| Crystal | Symmetry | System | Method | Remark | Enthalpy difference with respect to the WC-type structure [meV atom⁻¹] |
|---|---|---|---|---|---|
| WP | P63/mmc, No. 194 | at 2.5 GPa, starting from the wurtzite structure | RPBE | doubtful: it includes the strain energy of another functional's geometry | 714.3 |
| WN | P63/mmc, No. 194 | pressurized to 8 GPa | DFT-r2SCAN | doubtful: it includes the strain energy of another functional's geometry | -90.89 |